First-principles data

Calculations on a C atom (bonded to H and 2 C) of intact adsorbed acetylacetone (enol) on clean C54-TiSi₂(001) (surface coverage 0.64 nm⁻²) with RPBE ΔSCF on r2SCAN+rVV10 geometries (remark: not checked against measurements; the thin slab distorts; the surface is metastable, as it has a lower form) yield a core-level C 1s binding-energy shift (relative to C bonded to H and 2 C in gaseous Hacac, after adding the adsorbate-free surface's work function) of -2.22 eV. With HSE06, we obtain for vacant O site near the boundary between non-crystalline HfO₂ and non-crystalline InGa₃Zn₂O₈ (6.3 Å from interface 2 in a-InGa₃Zn₂O₈, coordinated by 3 Ga and 1 Zn) (remark: one site in one model; the glass itself may hold the carrier; a nearby site is lower; a lower state of another sort isn't counted; a lower structure may be missing; this method missed its lab check; includes rebonding) a mass-weighted displacement ΔQ between the charge states (+2/0) of 22.5 amu^½ Å. With ωB97M-V//PBE0-D3(BJ), we obtain for the gas-phase reaction Sr(NMe2)2 → SrH(NMe2) + MeN=CH2 (remark: not checked against measurements) a reaction enthalpy at 298 K of 155.2 kJ/mol, a Gibbs energy of reaction at 298 K and 1 bar of 104 kJ/mol, a Gibbs energy of reaction at 500 K and 1 bar of 67 kJ/mol and a Gibbs energy of reaction at 700 K and 1 bar of 29 kJ/mol. Calculations on the reaction Mo(PhEt)2 → C16H19Mo* + H* (by C-H scission; Mo(PhEt)2 = bis(ethylbenzene)molybdenum) at a full inhibitor layer of trimethoxy(propyl)silane (bound by Si(nPr)(OMe)3 → SiC5H13O2* + CH2O* + ½ H2; 2.0 per nm²), less one molecule per cell, on clean (110) facet of W (1.48 nm² surface unit cell, gas-phase pressure of 10 Pa) with transition-state theory on rev-vdW-DF2//r2SCAN+rVV10 (remark: not checked against measurements; from a constrained structure, not a true saddle; the reference layer relaxed to a lower form; with estimated vibrations) yield a log10 of the reverse rate constant in s⁻¹ (250 °C) of 7.8 and a log10 of the reaction probability per collision (250 °C) of 0.0. Calculations on a S-for-N substitution in monoclinic Al₃YN₄ in Cm (ordered alloy, Wyckoff position 2a, coordinated by 4 Al at an average distance of 2.02 Å) with DD-RSH-CAM (remark: this method missed its lab check) yield a highest stable charge of 1 e and a lowest stable charge of 0.00 e. Calculations on gaseous SnMe3(NHMe) (name: trimethyl(methylamido)tin) with binary-encounter-Bethe (BEB) theory on Hartree-Fock orbitals with an ωB97M-V threshold (remark: not checked against measurements) yield a total electron-impact ionization cross section at 10 eV of 0.359 Å², a total electron-impact ionization cross section at 12 eV of 1.02 Å², a total electron-impact ionization cross section at 15 eV of 2.54 Å², a total electron-impact ionization cross section at 20 eV of 6.78 Å², a total electron-impact ionization cross section at 30 eV of 12.7 Å² and a total electron-impact ionization cross section at 50 eV of 17.3 Å². With ωB97M-V without VV10//ωB97X-D3(BJ), we obtain for gaseous LaCl2(NHMe) (name: dichloro(methylamido)lanthanum) a dipole moment of 3.43 D. Calculations on the SiCl₂CH₃ adsorbate on Ru(0001) with rev-vdW-DF2 yield a shortest bond from adsorbate Si to surface Ru of 2.30 Å, a shortest bond from adsorbate Cl to surface Ru of 2.52 Å, a C-H bond length within the adsorbate of 1.10 Å, a C-Si bond length within the adsorbate of 1.87 Å and a Si-Cl bond length within the adsorbate of 2.22 Å. Calculations on the gas-phase reaction Mo((CH3)3CN)2Cl2 → Mo((CH3)3CN)(NH)Cl2 + CH3C(CH2)CH3 with transition-state theory on r2SCAN-D4//PBE0-D3(BJ) with Lindemann falloff (remark: the same calculation in ωB97M-V missed its lab check on main-group rates) yield a log10 of the rate constant in s⁻¹ (300 °C, in 100 Pa of N2) of -5.9. With rev-vdW-DF2//r2SCAN+rVV10, we obtain for HfI4 adsorbed on α-cristobalite SiO2(101) with 4.9 single silanols per nm² (coverage 0.61 per nm², intact) (remark: the same calculation in r2SCAN+rVV10 missed its lab check) an adsorption energy (negative if bound) of -0.86 eV. With r²SCAN, we obtain for F on C's site next to a vacancy of Si in 4H-SiC in P63mc (on the hexagonal site of C and the quasi-cubic site of Si, net spin 0 μB at charge -1 and 1 μB at charge -2, in a metastable form at charge -2) (remark: a lower electronic state was found; such values missed their lab check) an emission width at 0 K (hole capture at charge -2) of 0.39 eV. With LAK on r2SCAN geometries, we obtain for a Zn atom (bonded to 6 O; to 5 O without the defect; 3.24 Å from the defect) at an O vacancy (charge 0; the missing O was bonded to 1 In, 1 Ga and 2 Zn; nearest metals Ga at 1.7 Å, Zn at 1.8 Å, Zn at 2.3 Å, In at 2.4 Å and Zn at 3.2 Å) in amorphous InGaZnO₄ (remark: such values missed their lab check; a learned potential made the glass) a quadrupole coupling C_Q of ⁶⁷Zn of -5.5 MHz. With r2SCAN molecular dynamics, we obtain for the Si primary knock-on atom (PKA) in cubic Si (elemental silicon) in Fd3̄m (PKA bonded to 4 Si, 144-atom supercell, T = 0 K, recoil about 3° off [1̄1̄1̄] and 69° from the direction to a bonded neighbor, impact parameter 2.0 Å with the Si atom 4.0 Å ahead) a greatest kinetic energy of any other atom (after a recoil of 6.91 eV) of 2.2 eV, a greatest kinetic energy of any other atom (after a recoil of 8.29 eV) of 2.3 eV, a greatest kinetic energy of any other atom (after a recoil of 9.95 eV) of 4.6 eV, a greatest kinetic energy of any other atom (after a recoil of 10.9 eV) of 0.2 eV and a greatest kinetic energy of any other atom (after a recoil of 11.9 eV) of 0.5 eV. With r2SCAN-D4//ωB97X-D3(BJ), we obtain for the loss of NCO from SiCl(NCO) to give SiCl in the gas phase (remark: not checked against measurements) a bond dissociation energy at 0 K of 4.62 eV. With r²SCAN, we obtain for one F atom replacing one O atom in amorphous Ga-Zn oxide (Ga:Zn atomic ratio 1:5) (O site with Ga–O = 1.84 Å and Zn–O = 1.96, 2.06, 2.15 Å before defect formation) (remark: a learned potential made the glass; not checked against measurements; one site in one model; the ion has left its site, so it's more like an interstitial near a neutral vacancy) a transition level below conduction band (+1/-1) of -0.38 eV. With r2SCAN+rVV10, we obtain for an N atom (bonded to 2 C and Hf; one of 2 alike) of intact adsorbed Hf(NMe2)4 on uncovered (111) face of iridium (surface coverage 0.98 nm⁻²) a bond length N-C of 1.45 Å, a bond length N-Hf of 2.05 Å and a height above the adsorbate-free surface's top heavy atom of 3.7 Å.